First-principles data

SiO2(101) (α-cristobalite, 4.9 single silanols/nm²), reaction Zn-O-H* + Sn(NMe2)4 → Zn-O-Sn(NMe2)3* + HNMe2 (next cycle's ligand exchange; following O-H* + ZnMe2 → O-ZnMe* + CH4 and then O-ZnMe* + H2O → O-Zn(OH)* + CH4; the grafted Zn is bonded to one O and one OH of the surface), 1.63 nm² surface cell | r2SCAN+rVV10 | saddle-point distance R(H···N) of the bond formed in the reaction: 1.35 Å | saddle-point distance R(Sn···O) of the bond formed in the reaction: 2.17 Å | saddle-point distance R(O···H) of the bond broken in the reaction: 1.18 Å | saddle-point distance R(Sn···N) of the bond broken in the reaction: 2.19 Å | lower bound on the magnitude of the TS imaginary frequency: 988 cm-1
a 4-atom Mn cluster on bare NiAl(110), lowest form found, unreacted with the surface | RPBE (remark: the same calculation in r2SCAN+rVV10 missed its lab check) | energy per atom to break the cluster up completely into isolated adatoms on the surface: 0.14 eV | dissociation energy for loss of one atom as an isolated adatom: 0.28 eV | binding energy per atom relative to free atoms (positive = bound): 2.46 eV | splitting energy into 2-atom + 2-atom adsorbed clusters: 0.52 eV
amorphous Ga2O3, Ga atom (neighbours O at 1.79, 1.83, 1.86 and 2.03 Å; nearest metal Ga at 3.07 Å; 2.4 Å from the defect) at interstitial H (charge +1; as a hydroxyl; nearest metals Ga at 2.4 Å, Ga at 2.4 Å, Ga at 2.6 Å, Ga at 2.7 Å and Ga at 3.4 Å) | HSE06 ΔSCF on r2SCAN geometries (remark: not checked against measurements; a learned potential made the glass; without the cell's charged background, about 0.2 eV higher per unit of positive charge) | core-electron binding energy shift ΔCEBE of Ga 2p from the Ga mean in the defect-free film: 0.81 eV
hexagonal tantalum mononitride (TaN) (space group P-6m2), Bi diffusion by exchange with a vacancy, occupying the N lattice site, associated with a missing N atom | RPBE on r2SCAN geometries (remark: the same calculation in r2SCAN missed its lab check; a structure wasn't relaxed in its final electronic state) | Q at fixed vacancy concentration: 3.61 eV
2H-molybdenum disulphide, Cl–N complex (Cl(S)–N(S)), 2H polytype, at the measured lattice, charge -1, Cs symmetry, local vibrational mode: the 4th highest of 4, mostly of atoms other than the defect's N, in a phonon gap | DFT-r2SCAN | fraction of the mode's kinetic energy on a Mo atom 2.00 Å from the defect's N atom (larger fraction of 2 such atoms): 0.23 | mode KE fraction on one Mo at 2.00 Å from defect N (lower of 2 values): 0.16 | fraction of the mode's kinetic energy on a Mo atom 1.96 Å from the defect's N atom: 0.14 | kinetic energy distribution (KED) fraction for one chlorine atom in the vicinity of the defect: 0.07 | kinetic energy distribution (KED) fraction for the N atom in the defect: 0.05
yttrium- and chlorine-doped tetragonal ZrO2 (space group P42/nmc) with Y on 3.12% of the cation sites and Cl on 1.56% of the anion sites, σ = 0, single SQS configuration, Zr31YO63Cl | r2SCAN+rVV10 (remark: not checked against measurements) | min(a_pc, b_pc, c_pc): 5.116 Å | intermediate pseudocubic lattice constant: 5.118 Å | largest pseudocubic lattice parameter: 5.248 Å
[WO2(C4H4O5)(OH)]⁻ dissolved in water, distorted octahedral, singlet, ligand bound by 1 alcohol O and 2 carboxyl O, protonated at carboxyl O; ligand, in any protonation state: L-malate | ωB97M-V/SMD//B3LYP-D4 with no outer waters | W partial atomic charge (IAO): 2.04 e | intrinsic atomic orbital charge on the L-malate ligand: -1.09 e | IAO atomic charge averaged over the oxo O atoms: -0.76 e | hydroxide ligand IAO charge: -0.43 e | IAO partial charge of the most positively charged hydrogen atom: 0.436 e
adsorbate-free Ta (110) facet, N atom (in C6H18N3Si; bonded to 2 C and Si, and to Ta of the surface; one of 2 alike) of reacted SiH(NMe2)3 (split into C6H18N3Si (on Ta) and H (on Ta)), 0.81 nm⁻² coverage | RPBE ΔSCF on r2SCAN+rVV10 geometries (remark: its lab check passed, but had no case like this; other products may be lower) | N 1s core-level binding energy relative to E_F (calibrated against one experimental peak): 399.10 eV